Computed values

DFT (r2SCAN) run on tetragonal BeCu₂SiS₄ in I-42m finished: absolute value of eQV_zz/h at the sulfur nucleus = 18.1 MHz, highest ν_NQR(S) = 9.46 MHz
DFT (r2SCAN) run on tetragonal GaNi₄Ca₂Ge₃ in P-4m2 finished: absolute value of eQV_zz/h at the gallium nucleus = 17.0 MHz, highest ν_NQR(Ga) = 8.50 MHz
DFT (r2SCAN) run on hexagonal Mn₃Zr₂Ge in P6₃/mmc finished: absolute value of eQV_zz/h at the manganese nucleus = 22.7 MHz, highest ν_NQR(Mn) = 6.42 MHz, principal EFG component V_zz at the Ge site = -3.49 ×10²¹ V/m², quadrupole asymmetry parameter for germanium = 0.17, absolute value of eQV_zz/h at the germanium nucleus = 16.6 MHz, highest ν_NQR(Ge) = 2.75 MHz
DFT (r2SCAN) run on tetragonal In₈PdMg₂ in P4/mmm finished: absolute value of eQV_zz/h at the palladium nucleus = 3.38 MHz, highest ν_NQR(Pd) = 1.01 MHz
DFT (r2SCAN) run on rhombohedral Co₂Sb₃ in R-3c finished: absolute value of eQV_zz/h at the antimony nucleus = 339 MHz, highest ν_NQR(Sb) = 101 MHz
r2SCAN+rVV10 run on trigonal SrCs₃Ge₂Cl₉ in P-3m1 finished: absolute value of eQV_zz/h at the germanium nucleus = 0.392 MHz, highest ν_NQR(Ge) = 0.065 MHz
DFT (r2SCAN) run on hexagonal ordered Hf₀.₅Ti₀.₅B₂ in P6/mmm finished: absolute value of eQV_zz/h at the titanium nucleus = 9.82 MHz, highest ν_NQR(Ti) = 2.10 MHz, principal EFG component V_zz at the B site = 0.19 ×10²¹ V/m², quadrupole asymmetry parameter for boron = 0.00, absolute value of eQV_zz/h at the boron nucleus = 0.185 MHz, highest ν_NQR(B) = 0.092 MHz
DFT (r2SCAN) run on tetragonal ZnPd₂Ti₂ in P4/mbm finished: absolute value of eQV_zz/h at the palladium nucleus = 116 MHz, highest ν_NQR(Pd) = 34.7 MHz, principal EFG component V_zz at the Zn site = 4.17 ×10²¹ V/m², quadrupole asymmetry parameter for zinc = 0.00, absolute value of eQV_zz/h at the zinc nucleus = 12.3 MHz, highest ν_NQR(Zn) = 3.69 MHz
r2SCAN+rVV10 run on trigonal Cr₂AsTe₆ in P-31m finished: absolute value of eQV_zz/h at the arsenic nucleus = 5.66 MHz, highest ν_NQR(As) = 2.83 MHz, principal EFG component V_zz at the Te site = 35.9 ×10²¹ V/m², quadrupole asymmetry parameter for tellurium = 0.42
DFT (r2SCAN) run on tetragonal In₂Ca₂Sr₂N in I4₁/amd finished: absolute value of eQV_zz/h at the calcium nucleus = 8.39 MHz, highest ν_NQR(Ca) = 1.80 MHz, principal EFG component V_zz at the In site = -7.15 ×10²¹ V/m², quadrupole asymmetry parameter for indium = 0.23, absolute value of eQV_zz/h at the indium nucleus = 133 MHz, highest ν_NQR(In) = 22.1 MHz
DFT (r2SCAN) run on tetragonal InAuNb₂ in I4/mmm finished: absolute value of eQV_zz/h at the indium nucleus = 266 MHz, highest ν_NQR(In) = 44.4 MHz
r2SCAN+U run on tetragonal CrAlNiO₄ in P4₁22 finished: absolute value of eQV_zz/h at the aluminum nucleus = 2.33 MHz, highest ν_NQR(Al) = 0.628 MHz, principal EFG component V_zz at the Cr site = 0.81 ×10²¹ V/m², quadrupole asymmetry parameter for chromium = 0.47, absolute value of eQV_zz/h at the chromium nucleus = 2.94 MHz, highest ν_NQR(Cr) = 1.52 MHz